DFT results

V2IrPd [P4/mmm], 193Ir Mössbauer spectrum / r2SCAN / δ(Ir) relative to metallic Ir 1.44 mm/s
Ga2ScZn [Cmcm] / r2SCAN / interband imaginary permittivity ε″ at 0.5 eV 37 / interband imaginary permittivity ε″ at 0.75 eV 38 / interband imaginary permittivity ε″ at 1 eV 39 / interband imaginary permittivity ε″ at 1.25 eV 27 / interband imaginary permittivity ε″ at 1.5 eV 26 / interband imaginary permittivity ε″ at 2 eV 24